Calculated properties

rev-vdW-DF2 predicts that the elementary step Mo(CO)6* + * → Mo(CO)5* + CO* on Mo(111) (remark: this method missed its lab check) has an activation barrier from the adsorbed reactant of 0.09 eV and an energy of the transition state relative to the gas-phase reactant of -4.33 eV.
rev-vdW-DF2 gives RuO2* → RuO* + O* on Ru(0001) precovered with 3.9 CO/nm² (cell cross-section 1.02 nm^2) (remark: this method missed its lab check on clean surfaces' barriers) an activation barrier from the adsorbed reactant of 0.50 eV and a reverse activation barrier from the separately adsorbed products of 1.07 eV.